Simulation summary

amorphous phase of InGaZnO4 (270 K/ps quench), O atom (bonded to 1 In, 1 Ga and 2 Zn; 3.76 Å from the defect) at interstitial H (charge +1; as a hydroxyl; nearest metals Ga at 2.4 Å, Zn at 2.5 Å, Ga at 3.2 Å, Ga at 3.3 Å and In at 3.4 Å) by r2SCAN (remark: such values missed their lab check; a learned potential made the glass) -> oxygen-17 quadrupolar coupling C_Q 2.59 MHz, asymmetry ηQ of the quadrupole coupling tensor 0.16
a-GaZnO (Ga:Zn = 5:1), O atom (bonded to 2 Ga and 1 Zn; 2.61 Å from the defect) at an O vacancy holding one H (charge +1; as H on metal; the missing O was bonded to 2 Ga and 1 Zn; nearest metals Ga at 1.8 Å, Ga at 2.2 Å, Zn at 2.4 Å, Ga at 2.9 Å and Ga at 3.1 Å) by r2SCAN (remark: such values missed their lab check; a learned potential made the glass) -> oxygen-17 quadrupolar coupling C_Q 3.34 MHz, asymmetry ηQ of the quadrupole coupling tensor 0.64
a-InZnO (In:Zn = 1:2), O atom (bonded to 2 In and 2 Zn; 2.96 Å from the defect) at an O vacancy holding one H (charge -1; as H on metal; the missing O was bonded to 4 Zn; nearest metals Zn at 1.7 Å, Zn at 1.7 Å, Zn at 1.9 Å, Zn at 2.3 Å and Zn at 3.2 Å) by HSE06 on r²SCAN geometries (remark: such values missed their lab check; a learned potential made the glass; it may ionize in a larger cell; metals trap two of the electrons, and in HSE06 such forms are almost never as stable as charge +1) -> oxygen-17 quadrupolar coupling C_Q -2.99 MHz
amorphous Ga-Zn oxide (Ga:Zn = 1:1), O atom (bonded to 1 Ga and 2 Zn; 3.73 Å from the defect) at interstitial H (charge -1; as a hydroxyl; nearest metals Zn at 2.4 Å, Ga at 2.5 Å, Ga at 2.6 Å, Zn at 2.6 Å and Ga at 2.9 Å) by HSE06 on r²SCAN geometries (remark: such values missed their lab check; a learned potential made the glass; metals trap two of the electrons) -> oxygen-17 quadrupolar coupling C_Q 5.30 MHz
a-InGaO (In:Ga = 1:1), O atom (bonded to 3 In and 1 Ga; 3.49 Å from the defect) at interstitial H (charge -1; as a hydroxyl; nearest metals Ga at 2.3 Å, Ga at 2.6 Å, In at 2.6 Å, Ga at 2.6 Å and In at 2.7 Å) by r2SCAN (remark: such values missed their lab check; a learned potential made the glass; metals trap two of the electrons, and in HSE06 such forms are almost never as stable as charge +1; includes a lasting rearrangement of the glass) -> oxygen-17 quadrupolar coupling C_Q 1.90 MHz, asymmetry ηQ of the quadrupole coupling tensor 0.58
a-InGaO (In:Ga = 1:5), O atom (bonded to 1 In and 2 Ga at 1.87 to 2.12 Å), sample 4, generated by quenching, no defect introduced by r2SCAN (remark: such values missed their lab check; a learned potential made the glass; the sign means little, as η is near 1) -> oxygen-17 quadrupolar coupling C_Q -3.39 MHz, asymmetry ηQ of the quadrupole coupling tensor 0.90
a-InGaO (In:Ga = 1:2), O atom (bonded to 3 In and 1 Ga at 1.87 to 2.28 Å), sample 5, generated by quenching, no defect introduced by r2SCAN (remark: such values missed their lab check; a learned potential made the glass) -> oxygen-17 quadrupolar coupling C_Q 2.66 MHz, asymmetry ηQ of the quadrupole coupling tensor 0.76
non-crystalline In–Ga–Zn oxide with [In]:[Ga]:[Zn] = 1:4:1, O atom (bonded to 1 In, 1 Ga and 1 Zn; 2.98 Å from the defect) at interstitial H (charge -1; as H on metal; nearest metals Ga at 1.6 Å, Zn at 1.8 Å, Ga at 2.8 Å, Ga at 2.9 Å and In at 3.1 Å) by r2SCAN (remark: such values missed their lab check; a learned potential made the glass; usually not the lowest form at this charge; includes a lasting rearrangement of the glass) -> oxygen-17 quadrupolar coupling C_Q -4.85 MHz, asymmetry ηQ of the quadrupole coupling tensor 0.85
a-InGaO (In:Ga = 3:1), O atom (bonded to 3 In and 1 Ga; 3.88 Å from the defect) at interstitial H (charge -1; as H on metal; nearest metals In at 1.8 Å, In at 1.9 Å, Ga at 2.8 Å, In at 3.1 Å and In at 3.4 Å) by r2SCAN (remark: such values missed their lab check; a learned potential made the glass; usually not the lowest form at this charge) -> oxygen-17 quadrupolar coupling C_Q -2.38 MHz, asymmetry ηQ of the quadrupole coupling tensor 0.53
amorphous Ga-Zn oxide (Ga:Zn = 1:5), O atom (bonded to 1 Ga and 3 Zn; 3.34 Å from the defect) at an O vacancy (charge 0; the missing O was bonded to 4 Zn; nearest metals Zn at 1.5 Å, Zn at 1.8 Å, Zn at 1.9 Å, Zn at 2.5 Å and Zn at 3.3 Å) by r2SCAN (remark: such values missed their lab check; a learned potential made the glass) -> oxygen-17 quadrupolar coupling C_Q -4.62 MHz, asymmetry ηQ of the quadrupole coupling tensor 0.23
amorphous In-Zn oxide (In:Zn = 2:1), O atom (bonded to 4 In; 3.50 Å from the defect) at an O vacancy holding one H (charge -1; as H on metal; the missing O was bonded to 2 In and 1 Zn; nearest metals In at 1.4 Å, In at 2.0 Å, Zn at 3.1 Å, Zn at 3.2 Å and In at 3.7 Å) by HSE06 on r²SCAN geometries (remark: such values missed their lab check; a learned potential made the glass; metals trap two of the electrons, and in HSE06 such forms are almost never as stable as charge +1; includes a lasting rearrangement of the glass) -> oxygen-17 quadrupolar coupling C_Q 1.03 MHz
non-crystalline In–Ga–Zn oxide with [In]:[Ga]:[Zn] = 1:3:6, O atom (bonded to 1 In, 1 Ga and 1 Zn; 3.14 Å from the defect) at an O vacancy holding one H (charge +1; as H on metal; the missing O was bonded to 1 In, 1 Ga and 2 Zn; nearest metals Zn at 1.9 Å, Zn at 2.0 Å, Ga at 2.4 Å, In at 2.4 Å and Zn at 2.9 Å) by r2SCAN (remark: such values missed their lab check; a learned potential made the glass) -> oxygen-17 quadrupolar coupling C_Q 3.39 MHz, asymmetry ηQ of the quadrupole coupling tensor 0.09